{"formula": "Al", "sg": "Fm-3m", "case": "Mn-F pair (Mn on Al's site and F off-centre on a vacant Al site), 108-site supercell", "xc": "DFT-r2SCAN", "pair separation r(Mn–F) for the most stable structure identified [angstrom]": 3.41}